Simulation summary

Crystal  Space group  Theory  Elastic Debye temperature θ_D [K]
MgTiCu4  No. 65  HSE  380.1